DSH gives high-pressure clinoenstatite (magnesium metasilicate) a computed maximum bandgap in the neighbourhood of the Fermi energy of 8.896 eV and a computed HOMO-LUMO energy gap ΔE_HL of 8.896 eV. Experiment gives MgSiO3 (enstatite, Pbca) a band gap of 8.8 eV (300 K, normal-incidence specular reflectance).